DFT results

| crystal | system | method | remark | E_B(F 1s) (adsorbate-free surface E_vac = 0, calibrated to one experimental line) [eV] |
|---|---|---|---|---|
| hydroxylated bixbyite Y2O3(111), with 3.1 bridging OH per nm² | F atom (in C5HF6O2; bonded to C; one of 6 alike) of reacted hexafluoroacetylacetone (enol) (split into C5HF6O2 (on Y) and H (on O)), coverage 0.52 per nm² | r2SCAN ΔSCF on r2SCAN+rVV10 geometries | its lab check passed, but had no case like this; other products may be lower | 692.93 |